Relaxed structures from a DFT study of interstitial H near the interface of orthorhombic HfO2(100) on amorphous Al2O3

They can include metastable forms and reference structures, such as a clean host or a free molecule. Learned potentials proposed many of the starting structures, and made any amorphous part.

A periodic cell (Al54HHf50O181, charge -1), relaxed in r2SCAN:
286
Lattice="11.2608 0 0 0.0512 11.2991 0 0 0 24.4026" pbc="T T T"
O 6.142 1.597 0.089
O 7.074 3.959 0.05
O 8.585 6.082 0.14
O 3.592 8.152 0.107
O 7.495 8.641 0.085
O 4.488 10.708 0.083
O 1.387 3.389 0.157
O 4.645 4.46 0.209
O 10.049 10.026 0.386
O 8.892 2.158 0.464
O 11.079 6.438 0.5
O 1.821 10.952 0.523
Hf 6.368 11.088 0.972
Hf 1.888 1.646 1.135
Hf 8.826 4.233 1.132
Hf 4.126 6.378 1.052
Hf 11.035 8.293 1.219
Hf 1.072 5.045 1.405
Hf 5.498 3.046 1.452
Hf 7.51 7.182 1.486
Hf 3.259 9.695 1.48
Hf 9.804 0.587 1.577
O 3.757 1.782 1.813
O 10.605 4.001 2.05
O 8.104 10.874 1.96
O 1.521 8.576 2.058
O 5.912 6.071 2.175
O 9.39 7.906 2.386
O 0.422 1.117 2.486
O 7.291 3.418 2.538
O 2.802 5.614 2.509
O 5.069 10.219 2.475
O 6.047 1.227 2.686
O 3.886 7.956 2.695
O 1.635 3.37 2.765
O 8.354 5.637 2.761
O 10.439 10.263 2.913
O 0.381 6.343 3.068
O 7.008 8.47 3.071
O 9.367 1.794 3.195
O 4.878 3.896 3.238
O 2.645 10.868 3.152
Hf 4.343 0.62 3.709
Hf 2.1 7.39 3.729
Hf 11.117 2.866 3.759
Hf 6.592 5.093 3.825
Hf 8.65 9.572 3.772
Hf 9.869 6.322 4.05
Hf 7.54 1.882 4.065
Hf 3.074 4.067 4.125
Hf 0.776 10.811 4.095
Hf 5.294 8.551 4.221
O 3.165 1.992 4.621
O 9.958 4.292 4.647
O 5.374 6.521 4.634
O 0.848 8.778 4.592
O 7.757 11.195 4.606
O 9.281 8.027 5.04
O 0.149 1.268 5.11
O 2.401 5.797 5.108
O 6.915 3.553 5.186
O 3.299 8.121 5.241
O 4.719 10.35 5.153
O 5.772 1.321 5.341
O 8.051 5.826 5.34
O 1.301 3.515 5.385
O 10.322 10.324 5.474
O 7.031 9.011 5.576
O 8.813 2.054 5.84
O 11.088 6.5 5.818
O 2.088 11.011 5.839
O 4.314 4.29 5.857
H 5.185 8.166 6.22
Hf 6.532 10.917 6.349
Hf 1.959 1.747 6.367
Hf 8.728 4.091 6.393
Hf 4.225 6.451 6.373
Hf 10.982 8.575 6.365
Hf 9.952 0.627 6.712
Hf 5.472 2.894 6.729
Hf 1.005 5.113 6.704
Hf 7.737 7.409 6.682
Hf 3.31 9.619 6.719
O 6.079 6.184 7.237
O 3.775 1.694 7.283
O 10.548 3.954 7.294
O 1.523 8.539 7.292
O 8.295 10.833 7.336
O 0.483 1.109 7.722
O 2.763 5.66 7.705
O 9.489 7.928 7.726
O 7.264 3.409 7.757
O 5.103 10.17 7.783
O 6.14 1.16 8.003
O 1.63 3.372 8.025
O 8.444 5.647 7.959
O 3.842 7.938 8.031
O 10.621 10.155 8.028
O 0.391 6.248 8.449
O 7.142 8.486 8.404
O 9.395 1.762 8.499
O 4.912 3.942 8.504
O 2.723 10.745 8.487
Hf 4.391 0.58 9.003
Hf 11.087 2.858 9.017
Hf 6.612 5.138 8.98
Hf 2.098 7.355 8.994
Hf 8.836 9.685 9.039
Hf 3.099 4.009 9.333
Hf 9.853 6.363 9.325
Hf 0.851 10.771 9.267
Hf 7.585 1.849 9.391
Hf 5.37 8.555 9.377
O 5.351 6.505 9.807
O 3.193 1.954 9.906
O 0.936 8.768 9.915
O 10.033 4.338 9.985
O 7.697 11.118 9.958
O 2.428 5.719 10.233
O 0.198 1.191 10.282
O 6.97 3.575 10.354
O 9.265 8.092 10.382
O 8.028 5.86 10.514
O 4.727 10.308 10.488
O 10.268 10.391 10.604
O 5.72 1.334 10.671
O 1.307 3.465 10.692
O 3.509 8.036 10.652
O 6.739 8.851 10.988
O 8.845 2.026 11.166
O 4.334 4.235 11.213
O 11.071 6.589 11.181
O 2.1 10.879 11.178
Hf 1.888 1.56 11.48
Hf 8.602 4.148 11.623
Hf 4.09 6.266 11.6
Hf 11.017 8.719 11.62
Hf 6.502 10.826 11.663
Hf 0.806 5.032 11.876
Hf 7.851 7.389 11.93
Hf 9.985 0.612 12.125
Hf 3.39 9.522 12.084
Hf 5.344 2.744 12.157
O 5.892 6.785 12.327
O 10.41 4.084 12.64
O 3.422 1.953 12.713
O 2.368 5.899 12.714
O 8.399 10.633 12.657
O 1.495 8.503 12.765
O 0.418 1.618 12.9
O 7.097 3.398 12.947
O 8.32 5.689 13.073
O 9.65 8.056 13.093
O 11.056 10.308 13.089
O 6.114 0.935 13.162
O 5.205 9.788 13.166
O 3.813 7.69 13.407
O 7.369 8.222 13.808
O 9.409 1.927 13.899
Al 10.942 2.941 13.922
O 1.378 3.853 13.871
Al 5.617 7.756 13.871
O 2.858 10.416 13.874
Al 2.109 7.14 14.016
Al 8.656 9.479 14.034
Al 2.898 2.87 14.141
O 4.419 3.768 14.105
Al 1.19 9.886 14.16
Al 7.906 2.704 14.329
O 0.32 6.333 14.43
Al 7.673 5.702 14.714
Al 10.146 7.321 14.7
Al 6.376 0.331 14.785
O 5.923 6.05 14.779
Al 4.204 9.92 14.972
Al 4.47 5.135 15.172
O 7.76 10.515 15.221
O 2.76 5.795 15.332
O 1.578 8.395 15.266
O 8.088 4.11 15.398
Al 0.981 4.93 15.371
O 10.004 9.013 15.369
O 6.965 1.808 15.461
O 2.338 2.105 15.525
O 5.249 8.49 15.466
O 10.787 3.827 15.57
O 0.766 10.948 15.601
O 8.895 6.573 15.708
O 5.052 11.294 15.77
Al 1.641 0.91 16.484
O 3.227 9.918 16.494
Al 9.358 3.947 16.645
Al 10.976 9.925 16.555
O 4.429 4.849 16.927
Al 2.213 8.615 16.92
Al 8.176 10.257 16.916
Al 6.085 8.107 16.975
Al 7.296 1.973 17.152
O 1.165 5.213 17.196
O 9.043 2.297 17.274
O 7.823 8.588 17.293
Al 2.919 5.644 17.443
O 6.622 6.422 17.408
O 9.772 10.842 17.417
Al 4.331 10.976 17.459
Al 8.53 6.854 17.631
O 7.251 0.282 17.712
O 0.452 1.381 17.731
O 3.103 7.364 17.737
O 2.784 0.66 17.827
O 0.731 9.156 17.789
O 6.415 3.193 17.887
Al 5.913 4.829 17.892
O 5.327 9.393 17.895
O 8.977 5.055 17.965
Al 10.054 1.163 18.23
O 10.293 7.148 18.216
Al 0.215 5.843 18.562
O 5.03 0.289 18.992
Al 1.634 1.104 19.142
O 3.104 5.342 19.271
Al 0.043 8.327 19.276
Al 6.87 0.111 19.43
O 1.216 6.992 19.454
Al 4.984 9.219 19.586
O 1.668 2.858 19.708
O 5.824 4.927 19.655
O 7.957 6.79 19.692
Al 3.053 7.232 19.734
O 10.158 2.133 19.76
O 10.817 4.747 19.77
O 4.977 7.474 19.837
O 3.204 9.19 19.809
O 8.761 0.193 19.945
Al 9.006 5.132 19.939
O 0.52 11.158 19.946
O 9.781 8.883 20.11
Al 3.044 3.884 20.217
O 6.779 1.621 20.341
O 4.43 2.831 20.305
O 8.079 3.7 20.292
Al 6.283 6.447 20.316
O 6.412 9.988 20.334
Al 4.422 1.081 20.432
Al 0.088 3.211 20.402
O 2.738 0.569 20.491
Al 6.244 3.371 20.464
Al 8.563 1.984 20.611
Al 10.211 10.561 20.648
Al 2.044 10.222 20.727
O 0.813 8.922 20.954
Al 8.871 7.68 21.128
O 9.271 5.972 21.553
O 3.024 7.159 21.775
O 4.98 0.303 21.947
O 2.516 4.286 21.912
O 6.393 6.232 22.049
O 7.706 8.697 22.012
O 0.224 2.743 22.103
Al 6.309 10.268 22.092
O 6.205 3.494 22.271
O 8.706 2.047 22.372
O 0.465 6.322 22.411
Al 0.278 8.081 22.391
O 2.76 10.076 22.399
O 10.252 10.555 22.399
O 5.268 8.868 22.518
Al 2.127 5.888 22.626
Al 3.57 8.533 22.791
Al 1.797 2.975 22.898
O 9.826 7.97 22.868
Al 3.634 0.142 23.105
Al 6.556 7.755 23.084
Al 10.014 5.974 23.276
O 2.732 1.602 23.389
Al 10.142 2.445 23.403
Al 7.279 2.468 23.405
Al 6.009 4.957 23.382
Al 8.804 9.557 23.399
O 7.401 10.848 23.387
O 9.997 4.197 23.757
O 0.814 8.897 23.817
Al 0.264 10.644 23.814
O 11.097 1.099 24.237
O 5.862 6.666 24.294
O 2.412 5.826 24.35

A periodic cell (Al54HHf50O181, charge -1), relaxed in r2SCAN:
286
Lattice="11.2608 0 0 0.0512 11.2991 0 0 0 24.4026" pbc="T T T"
O 7.082 3.94 0.021
O 6.163 1.58 0.082
O 1.374 3.401 0.145
O 8.576 6.093 0.149
O 3.602 8.144 0.109
O 7.476 8.668 0.12
O 4.489 10.726 0.087
O 4.661 4.457 0.225
O 10.044 10.043 0.364
O 8.954 2.169 0.506
O 11.079 6.454 0.522
O 1.817 10.952 0.524
Hf 6.393 11.053 0.947
Hf 1.89 1.662 1.119
Hf 8.817 4.229 1.135
Hf 4.122 6.362 1.055
Hf 11.052 8.327 1.219
Hf 1.06 5.057 1.412
Hf 9.831 0.61 1.547
Hf 5.508 3.018 1.455
Hf 7.518 7.182 1.506
Hf 3.246 9.688 1.46
O 3.756 1.789 1.798
O 8.141 10.88 1.971
O 10.592 4.012 2.064
O 1.541 8.534 2.062
O 5.905 6.113 2.207
O 9.419 7.886 2.397
O 5.092 10.154 2.443
O 0.424 1.126 2.478
O 7.292 3.38 2.54
O 2.799 5.607 2.512
O 6.036 1.184 2.679
O 1.624 3.361 2.747
O 3.861 7.945 2.711
O 8.339 5.626 2.767
O 10.557 10.197 2.819
O 0.398 6.336 3.119
O 7.09 8.479 3.132
O 2.649 10.858 3.135
O 9.363 1.721 3.228
O 4.871 3.896 3.226
Hf 4.329 0.616 3.717
Hf 8.788 9.608 3.697
Hf 11.107 2.859 3.764
Hf 6.578 5.075 3.841
Hf 2.112 7.392 3.777
Hf 7.52 1.794 4.083
Hf 3.053 4.047 4.101
Hf 9.854 6.307 4.066
Hf 5.313 8.597 4.089
Hf 0.798 10.842 4.091
O 3.14 1.977 4.607
O 9.953 4.267 4.649
O 7.651 11.014 4.631
O 5.424 6.548 4.672
O 0.943 8.807 4.651
O 0.127 1.271 5.114
O 2.396 5.797 5.111
O 9.167 8.046 5.058
O 4.658 10.336 5.073
O 6.891 3.497 5.17
O 8.066 5.748 5.331
O 3.533 8.064 5.335
O 5.752 1.271 5.357
O 1.29 3.525 5.368
O 10.275 10.315 5.374
O 8.755 1.959 5.84
O 4.277 4.234 5.84
O 11.05 6.522 5.813
O 2.043 11.046 5.83
O 6.551 8.779 5.869
Hf 1.916 1.782 6.39
Hf 8.705 4.017 6.404
Hf 4.2 6.309 6.378
Hf 10.91 8.601 6.403
Hf 6.449 10.838 6.399
Hf 5.46 2.849 6.749
Hf 0.952 5.114 6.713
Hf 7.733 7.304 6.663
Hf 3.174 9.627 6.693
Hf 9.914 0.555 6.755
O 6.04 6.067 7.163
O 3.748 1.676 7.28
O 10.544 3.929 7.265
O 1.504 8.482 7.267
O 8.243 10.698 7.338
O 0.441 1.106 7.711
O 2.737 5.613 7.699
O 9.467 7.892 7.722
O 4.91 10.159 7.687
O 7.231 3.374 7.757
O 8.452 5.574 7.932
O 3.907 7.885 7.942
O 6.123 1.101 8.033
O 1.608 3.355 8.021
O 10.607 10.124 7.961
O 0.395 6.239 8.444
O 9.36 1.774 8.464
O 4.891 3.924 8.499
O 7.145 8.002 8.512
O 2.647 10.725 8.502
Hf 4.337 0.552 9.01
Hf 11.055 2.852 9.024
Hf 6.598 5.172 8.979
Hf 2.132 7.349 8.973
H 6.611 10.071 8.971
Hf 8.434 9.587 9.156
Hf 3.085 3.999 9.343
Hf 9.843 6.385 9.307
Hf 5.376 8.598 9.321
Hf 0.752 10.738 9.264
Hf 7.575 1.892 9.428
O 5.302 6.473 9.797
O 3.18 1.947 9.903
O 0.954 8.736 9.898
O 10.032 4.36 9.961
O 7.879 0.009 10.186
O 2.427 5.731 10.227
O 0.179 1.194 10.263
O 6.951 3.616 10.358
O 9.301 8.088 10.4
O 8.032 5.885 10.507
O 4.729 10.322 10.524
O 3.528 8.062 10.606
O 10.322 10.371 10.636
O 5.717 1.35 10.67
O 1.3 3.466 10.682
O 6.929 8.95 10.915
O 8.911 2.149 11.168
O 4.318 4.249 11.214
O 11.073 6.586 11.173
O 2.091 10.875 11.197
Hf 1.86 1.547 11.479
Hf 8.615 4.183 11.622
Hf 4.104 6.291 11.576
Hf 11.04 8.719 11.617
Hf 6.511 10.878 11.669
Hf 0.817 5.044 11.863
Hf 7.899 7.408 11.936
Hf 9.947 0.597 12.075
Hf 3.395 9.53 12.075
Hf 5.331 2.771 12.157
O 5.908 6.908 12.264
O 10.418 4.135 12.643
O 3.405 1.97 12.697
O 2.377 5.909 12.708
O 8.398 10.669 12.716
O 1.514 8.518 12.763
O 0.379 1.632 12.876
O 7.082 3.427 12.939
O 8.32 5.715 13.079
O 9.676 8.075 13.11
O 11.055 10.324 13.11
O 6.106 0.954 13.178
O 5.237 9.772 13.157
O 3.819 7.703 13.39
Al 5.628 7.822 13.838
O 7.399 8.233 13.829
O 9.382 1.974 13.91
Al 10.915 2.959 13.902
O 1.375 3.853 13.881
O 2.88 10.431 13.873
Al 2.117 7.155 14.007
Al 2.9 2.885 14.128
O 4.422 3.785 14.087
Al 8.678 9.503 14.06
Al 1.202 9.91 14.153
Al 7.88 2.744 14.332
O 0.335 6.356 14.436
Al 7.663 5.757 14.711
O 5.913 6.087 14.728
Al 10.165 7.344 14.714
Al 6.394 0.35 14.799
Al 4.213 9.934 14.976
Al 4.478 5.16 15.146
O 2.767 5.808 15.332
O 1.588 8.415 15.26
O 7.771 10.536 15.253
O 8.039 4.156 15.403
Al 0.979 4.941 15.363
O 10.008 9.031 15.401
O 6.951 1.84 15.478
O 2.396 2.11 15.527
O 5.257 8.508 15.458
O 10.769 3.865 15.557
O 0.788 10.966 15.612
O 8.914 6.584 15.719
O 5.016 0.002 15.779
Al 1.685 0.921 16.475
O 3.234 9.928 16.498
Al 9.337 4.004 16.615
Al 10.995 9.948 16.565
O 4.454 4.865 16.904
Al 2.218 8.622 16.915
Al 8.198 10.28 16.94
Al 6.105 8.127 16.958
Al 7.296 1.994 17.166
O 9.044 2.344 17.236
O 1.173 5.213 17.191
O 7.84 8.609 17.31
Al 2.93 5.647 17.418
O 6.634 6.441 17.383
O 9.799 10.884 17.437
Al 4.346 10.977 17.46
Al 8.538 6.871 17.633
O 7.285 0.308 17.747
O 0.497 1.427 17.711
O 3.098 7.367 17.736
O 2.805 0.663 17.836
O 0.737 9.156 17.794
O 6.417 3.197 17.941
Al 5.93 4.847 17.879
O 5.336 9.393 17.89
O 8.946 5.068 17.971
Al 10.096 1.24 18.14
O 10.302 7.139 18.225
Al 0.228 5.835 18.564
O 5.041 0.274 19.001
Al 1.652 1.103 19.144
O 3.106 5.337 19.253
Al 0.052 8.321 19.28
Al 6.879 0.099 19.458
O 1.218 6.982 19.467
O 5.832 4.953 19.643
Al 4.975 9.221 19.576
O 10.133 2.091 19.734
O 1.656 2.851 19.717
O 7.95 6.804 19.699
Al 3.054 7.227 19.722
O 10.804 4.726 19.751
O 4.968 7.479 19.84
O 3.199 9.19 19.802
Al 8.997 5.131 19.933
O 0.532 11.161 19.943
O 8.697 0.154 20.068
O 9.791 8.881 20.112
Al 3.032 3.885 20.208
O 4.422 2.837 20.276
O 8.084 3.689 20.296
Al 6.279 6.464 20.323
O 6.4 9.966 20.341
Al 4.439 1.089 20.43
O 6.752 1.625 20.354
Al 0.062 3.186 20.382
Al 6.237 3.379 20.411
O 2.753 0.57 20.498
Al 8.545 1.958 20.624
Al 10.21 10.567 20.641
Al 2.048 10.223 20.725
O 0.823 8.919 20.956
Al 8.87 7.682 21.125
O 9.276 5.975 21.55
O 3.028 7.154 21.78
O 2.507 4.285 21.907
O 4.991 0.31 21.954
O 7.712 8.694 22.032
O 0.197 2.744 22.09
O 6.392 6.244 22.056
Al 6.312 10.262 22.091
O 6.162 3.517 22.238
O 8.682 2.06 22.392
O 0.464 6.326 22.423
Al 0.28 8.084 22.391
O 2.767 10.075 22.4
O 10.275 10.55 22.391
O 5.272 8.87 22.538
Al 2.126 5.885 22.627
Al 3.574 8.527 22.789
Al 1.775 2.974 22.883
O 9.829 7.97 22.879
Al 3.636 0.148 23.098
Al 6.558 7.758 23.103
Al 7.207 2.482 23.337
Al 10.013 5.985 23.282
O 2.721 1.605 23.381
Al 10.132 2.461 23.409
Al 6.007 4.966 23.379
Al 8.814 9.56 23.392
O 7.41 10.846 23.382
O 9.995 4.212 23.763
O 0.823 8.902 23.818
Al 0.272 10.65 23.794
O 11.116 1.105 24.212
O 5.87 6.659 24.307
O 2.414 5.821 24.353

A periodic cell (Al54HHf50O181, net moment 1 μB), relaxed in r2SCAN:
286
Lattice="11.2608 0 0 0.0512 11.2991 0 0 0 24.4026" pbc="T T T"
O 7.094 3.955 0.03
O 6.179 1.591 0.086
O 3.613 8.161 0.112
O 7.469 8.702 0.132
O 4.5 10.74 0.095
O 1.391 3.416 0.159
O 4.673 4.474 0.232
O 8.588 6.113 0.16
O 10.054 10.065 0.368
O 8.964 2.186 0.505
O 11.09 6.473 0.534
O 1.826 10.965 0.537
Hf 6.411 11.06 0.935
Hf 1.906 1.676 1.126
Hf 8.83 4.249 1.138
Hf 4.131 6.376 1.053
Hf 11.061 8.348 1.217
Hf 1.071 5.075 1.414
Hf 9.852 0.633 1.547
Hf 5.529 3.034 1.454
Hf 7.517 7.2 1.503
Hf 3.255 9.703 1.462
O 3.771 1.804 1.819
O 8.158 10.902 1.967
O 10.604 4.03 2.072
O 1.547 8.551 2.071
O 5.901 6.149 2.227
O 9.428 7.908 2.402
O 0.443 1.147 2.49
O 7.308 3.405 2.545
O 2.81 5.627 2.514
O 5.1 10.179 2.461
O 6.06 1.206 2.677
O 3.865 7.965 2.721
O 1.638 3.382 2.759
O 8.338 5.652 2.78
O 10.572 10.22 2.827
O 0.408 6.346 3.138
O 7.093 8.508 3.123
O 2.668 10.872 3.146
O 9.385 1.748 3.23
O 4.892 3.915 3.229
Hf 4.35 0.643 3.705
Hf 8.789 9.635 3.672
Hf 11.121 2.892 3.77
Hf 2.122 7.402 3.772
Hf 6.58 5.112 3.853
Hf 7.539 1.839 4.066
Hf 3.076 4.059 4.099
Hf 9.852 6.338 4.068
Hf 5.319 8.621 4.085
Hf 0.825 10.859 4.094
O 3.163 2 4.619
O 9.947 4.3 4.649
O 7.689 11.058 4.618
O 5.428 6.578 4.704
O 0.933 8.804 4.654
O 0.156 1.294 5.119
O 2.439 5.798 5.105
O 9.168 8.092 5.07
O 4.679 10.371 5.11
O 6.919 3.533 5.175
O 5.78 1.301 5.338
O 1.305 3.555 5.384
O 8.057 5.813 5.363
O 3.531 8.107 5.362
O 10.305 10.348 5.386
O 8.793 2.02 5.836
O 4.329 4.27 5.846
O 11.02 6.536 5.826
O 6.573 8.819 5.823
O 2.078 11.054 5.836
Hf 1.943 1.801 6.389
Hf 8.726 4.077 6.398
Hf 4.196 6.34 6.392
Hf 10.898 8.622 6.351
Hf 6.495 10.868 6.368
Hf 9.942 0.621 6.714
Hf 5.486 2.86 6.735
Hf 1.007 5.163 6.733
Hf 7.718 7.384 6.707
Hf 3.281 9.694 6.722
H 1.725 7.222 6.782
O 3.775 1.678 7.278
O 10.543 3.972 7.296
O 6.038 6.216 7.256
O 1.485 8.654 7.31
O 8.288 10.754 7.293
O 0.473 1.099 7.718
O 9.498 7.914 7.745
O 7.266 3.395 7.759
O 2.84 5.522 7.778
O 5.063 10.157 7.784
O 6.146 1.13 7.998
O 1.614 3.351 8.027
O 8.416 5.642 7.97
O 3.862 7.917 7.966
O 10.609 10.152 7.991
O 9.383 1.738 8.482
O 4.927 3.895 8.514
O 0.41 6.226 8.488
O 7.158 8.457 8.464
O 2.711 10.75 8.501
Hf 4.391 0.576 9.022
Hf 11.079 2.848 9.02
Hf 6.602 5.12 8.999
Hf 2.13 7.322 9.006
Hf 8.827 9.667 9.052
Hf 9.845 6.349 9.339
Hf 0.838 10.756 9.271
Hf 7.581 1.839 9.406
Hf 3.103 3.99 9.352
Hf 5.367 8.533 9.386
O 5.336 6.486 9.812
O 3.182 1.933 9.908
O 0.946 8.737 9.901
O 10.016 4.321 9.981
O 7.691 11.104 9.95
O 0.191 1.181 10.279
O 2.423 5.714 10.253
O 6.968 3.567 10.364
O 9.264 8.081 10.392
O 8.024 5.851 10.522
O 4.724 10.298 10.484
O 3.511 8.024 10.637
O 10.276 10.373 10.59
O 5.718 1.327 10.674
O 1.302 3.455 10.695
O 6.726 8.841 11.004
O 8.841 2.012 11.159
O 4.332 4.225 11.214
O 11.058 6.571 11.192
O 2.086 10.864 11.173
Hf 1.878 1.545 11.487
Hf 8.6 4.142 11.636
Hf 4.089 6.254 11.614
Hf 11.021 8.701 11.622
Hf 6.495 10.814 11.674
Hf 0.807 5.021 11.89
Hf 7.851 7.383 11.941
Hf 9.98 0.602 12.133
Hf 3.384 9.512 12.086
Hf 5.343 2.737 12.174
O 5.892 6.772 12.332
O 10.407 4.071 12.642
O 3.416 1.948 12.712
O 2.371 5.887 12.726
O 8.398 10.623 12.654
O 1.496 8.491 12.76
O 0.412 1.609 12.905
O 7.098 3.393 12.955
O 8.319 5.684 13.08
O 9.65 8.053 13.097
O 11.057 10.3 13.081
O 6.115 0.931 13.169
O 5.197 9.79 13.16
O 3.812 7.686 13.398
O 7.365 8.219 13.814
O 9.403 1.92 13.901
Al 10.939 2.934 13.93
O 1.373 3.846 13.874
Al 5.614 7.749 13.876
O 2.853 10.413 13.867
Al 2.109 7.134 14.023
Al 8.654 9.476 14.042
Al 2.895 2.866 14.142
O 4.419 3.763 14.101
Al 1.186 9.885 14.164
Al 7.906 2.708 14.343
O 0.323 6.33 14.43
Al 7.673 5.707 14.723
Al 10.152 7.323 14.706
Al 6.377 0.341 14.798
O 5.921 6.049 14.784
Al 4.2 9.927 14.972
Al 4.472 5.128 15.176
O 7.761 10.524 15.224
O 2.763 5.791 15.337
O 1.58 8.395 15.264
O 8.084 4.115 15.409
Al 0.98 4.927 15.378
O 10.006 9.018 15.369
O 6.955 1.823 15.476
O 2.342 2.102 15.527
O 5.24 8.493 15.462
O 10.784 3.827 15.574
O 0.763 10.952 15.6
O 8.9 6.576 15.713
O 4.998 0 15.771
Al 1.647 0.907 16.488
O 3.218 9.931 16.492
Al 10.972 9.934 16.559
Al 9.358 3.959 16.653
O 4.433 4.847 16.93
Al 2.211 8.622 16.919
Al 8.173 10.268 16.922
Al 6.085 8.113 16.971
Al 7.292 1.986 17.168
O 1.164 5.221 17.2
O 9.04 2.309 17.28
O 7.823 8.597 17.292
Al 2.921 5.651 17.442
O 6.625 6.431 17.407
O 9.77 10.854 17.423
Al 4.331 10.98 17.46
Al 8.532 6.864 17.631
O 7.249 0.293 17.72
O 0.458 1.39 17.731
O 3.103 7.372 17.735
O 2.791 0.669 17.836
O 0.73 9.164 17.789
O 6.416 3.197 17.933
Al 5.916 4.841 17.897
O 5.325 9.399 17.887
O 8.971 5.066 17.974
Al 10.06 1.179 18.226
O 10.292 7.158 18.222
Al 0.217 5.855 18.567
O 5.031 0.27 19.009
Al 1.638 1.118 19.145
O 3.106 5.356 19.27
Al 0.045 8.337 19.278
Al 6.879 0.115 19.44
O 1.218 7.004 19.46
Al 4.985 9.242 19.579
O 1.668 2.872 19.711
O 5.821 4.951 19.659
O 7.953 6.805 19.705
Al 3.057 7.246 19.728
O 10.159 2.141 19.764
O 10.814 4.763 19.777
O 4.975 7.496 19.843
O 3.205 9.206 19.81
Al 9.004 5.147 19.946
O 0.526 11.169 19.945
O 8.76 0.202 19.959
O 9.784 8.893 20.119
Al 3.047 3.896 20.213
O 4.431 2.838 20.286
O 8.081 3.712 20.302
Al 6.277 6.467 20.324
O 6.429 9.982 20.336
Al 4.423 1.091 20.431
O 6.781 1.628 20.354
Al 0.088 3.226 20.4
Al 6.242 3.381 20.429
O 2.738 0.586 20.505
Al 8.568 1.995 20.618
Al 10.218 10.574 20.642
Al 2.047 10.236 20.728
O 0.818 8.936 20.959
Al 8.868 7.692 21.129
O 9.273 5.991 21.566
O 3.027 7.174 21.782
O 4.992 0.317 21.949
O 2.526 4.299 21.914
O 7.716 8.704 22.042
O 0.223 2.771 22.105
O 6.384 6.257 22.062
Al 6.317 10.276 22.085
O 6.177 3.519 22.251
O 8.703 2.072 22.389
O 0.469 6.338 22.431
Al 0.286 8.096 22.395
O 2.767 10.093 22.407
O 10.262 10.572 22.392
O 5.274 8.888 22.535
Al 2.133 5.899 22.627
Al 3.575 8.545 22.789
Al 1.799 2.992 22.897
O 9.837 7.988 22.893
Al 3.645 0.161 23.103
Al 6.556 7.774 23.104
Al 7.233 2.49 23.346
Al 10.02 6.004 23.287
O 2.74 1.621 23.399
Al 10.151 2.48 23.406
Al 6.019 4.975 23.38
Al 8.821 9.578 23.392
O 7.417 10.867 23.373
O 10.006 4.231 23.772
O 0.83 8.921 23.819
Al 0.279 10.668 23.791
O 11.132 1.123 24.216
O 5.891 6.674 24.32
O 2.423 5.837 24.354
